DFT results

When trigonal F$_6$HgSr$_2$ (space group P-3m1, #164) is calculated with DFT-r2SCAN, the net magnetization is 0.0 μB per atom.
When orthorhombic Au$_4$EuSi$_2$ (space group Cmmm, #65) is calculated with DFT-r2SCAN, the net magnetization is 0.0 μB per atom.